Simulation summary

formula; case; method; remark; log10 of the defect diffusion coefficient in cm²/s for charge state +2 at 100 °C; log10 of the defect diffusion coefficient in cm²/s for charge state +2 at 200 °C; log10 of the defect diffusion coefficient in cm²/s for charge state +2 at 300 °C; log10 of the defect diffusion coefficient in cm²/s for charge state +2 at 400 °C
an O vacancy in amorphous InGaZnO4 of low density (4.75 g/cm³); mean over samples; HSE06 + transition-state theory with r²SCAN prefactors; "a learned potential made the glass; not checked against measurements"; -23.0; -18.4; -15.4; -13.3